Q: What does mBEEF give for BaP2HfO6 (R-3, No. 148)?
A: The directional harmonic mean hole mass ⟨1/mh*⟩⁻¹ is 0.852 m_0.

Q: What does PBEsol give for BaGa2P2O7 (R32, No. 155) (remark: doubtful: the cell's symmetry or starting geometry may have kept it from a lower structure)?
A: The directional harmonic mean hole mass ⟨1/mh*⟩⁻¹ is 1.191 m_0.

Task: estimate the mBJ result for Al4GaP5 (I-4, No. 82).
Answer: directional harmonic mean hole mass ⟨1/mh*⟩⁻¹ 0.393 m_0

Task: estimate the EV93 result for HgMg2S2Se (R3m, No. 160).
Answer: directional harmonic mean hole mass ⟨1/mh*⟩⁻¹ 0.409 m_0

Q: What does r2SCAN+D3(BJ) give for C16H11ClO (P1, No. 1) (-0.5% biaxial strain in the (001) plane)?
A: The directional harmonic mean hole mass ⟨1/mh*⟩⁻¹ is 2.549 m_0, the strain energy per atom is 0.016 meV atom⁻¹ and the average of the two in-plane principal stresses (tension taken as positive) is -0.087 GPa.

Q: What does r2SCAN+D3(BJ) give for C4H9N5 (C2/c, No. 15) (-0.5% biaxial strain in the (001) plane) (remark: doubtful)?
A: The directional harmonic mean hole mass ⟨1/mh*⟩⁻¹ is 4.014 m_0.

Q: What does mBJ give for SnGeSi4N8 (Pm, No. 6) (-1% uniaxial strain along [100]) (remark: doubtful)?
A: The directional harmonic mean hole mass ⟨1/mh*⟩⁻¹ is 1.727 m_0.

Q: What does r2SCAN+D3(BJ) give for C12H12N2Te2 (P-1, No. 2) (remark: doubtful: the cell isn't fully relaxed)?
A: The directional harmonic mean hole mass ⟨1/mh*⟩⁻¹ is 1.272 m_0.